Simulation summary

Crystal & Space group & Functional & Result \\
\hline
Pb3MgBr8 & R-3m & r2SCAN+rVV10 & hole effective mass mh* in the (001) plane 2.1 mₑ; c-axis hole effective mass 2.3 mₑ \\
C10H16N4Se3 & P21 & r2SCAN+rVV10 & effective hole mass along a direction 4° from the a axis 3.4 mₑ; hole effective mass along the b axis 8.0 mₑ; hole effective mass at 4 degrees from the direction perpendicular to the ab plane 40 mₑ \\
AgBr4Cl & P-1 & r2SCAN+rVV10 & mh* along a 0.74 mₑ; effective mass of holes at an angle of 17° to [011] 17 mₑ; effective mass of holes at an angle of 15° to [01−1] 25 mₑ \\
CaAl4O7 & C2/c & r2SCAN & effective hole mass along a direction 17° from the a axis 4.2 mₑ; hole effective mass along the b axis 5.5 mₑ; hole effective mass at 17 degrees from the direction perpendicular to the ab plane 8.8 mₑ \\
MnN2S2 & P-1 & r2SCAN+rVV10 & effective mass of holes at 6° to the b-axis 0.30 mₑ; effective hole mass along a direction 6° from the a axis 0.60 mₑ \\
K3ScNb2O8 & P-3m1 & r2SCAN & hole effective mass mh* in the (001) plane 3.0 mₑ; c-axis hole effective mass 3.9 mₑ \\
Cs2TlCd2Cl7 & I4/mmm & r2SCAN+rVV10 & hole effective mass mh* in the (001) plane 1.3 mₑ \\
KSbBr2F4 & P42/m & r2SCAN & hole effective mass mh* in the (001) plane 2.6 mₑ \\